Crystal  Case  Method  Remark  ¹⁷O quadrupole coupling C_Q (eQV_zz/h) [MHz]
amorphous InGaZnO4 of low density (4.75 g/cm³)  O atom (bonded to 3 In and 1 Zn; 3.35 Å from the defect) at interstitial H (charge -1; as a hydroxyl; nearest metals In at 2.7 Å, In at 2.8 Å, In at 2.8 Å, Ga at 2.8 Å and Ga at 2.9 Å)  HSE06 on r2SCAN geometries  such values missed their lab check; a learned potential made the glass; it may ionize in a larger cell; metals trap two of the electrons, and in HSE06 such forms are almost never as stable as charge +1; includes a lasting rearrangement of the glass; the sign means little, as η is near 1  -1.73